compound	space group	system	theory	remark	result
monoclinic AlGa₄In₃N₈	Pm	-	PBEsol	-	volume 13 Å³ per atom
orthorhombic Mg₂O₃Sr	Immm	-	MACE-MPA-0 (machine-learned potential)	-	volume 13 Å³ per atom
cubic NbNi₅	F4̄3m	-	MACE-MPA-0 (machine-learned potential)	without LO-TO splitting	highest zone-center phonon frequency 400 cm⁻¹
Mo2WVSe5Te3	Pm	at 6 GPa	PBEsol+DMFT	-	largest lasting moment of a d shell in the paramagnet 0.311 μB; largest instantaneous moment of a d shell 1.864 μB; mass enhancement of the quasiparticles 1.136